Calculated properties

Calculations on Au_Ag (site 3 of 5) in monoclinic Ag₅CuSn₂ [Pm, no. 6] (10% Au) with PBEsol yield a near-Fermi-level density of states (DOS, window half-width ≈ 0.4 eV) of 0.251 states/eV per atom.

With PET-MAD-S 1.6 (machine-learned potential), we obtain for neutral Au_I in triclinic RbAuIBr₂ [P1̄, no. 2] (30-atom cell, from the pure elements) (remark: doubtful) a formation energy of 1.42 eV.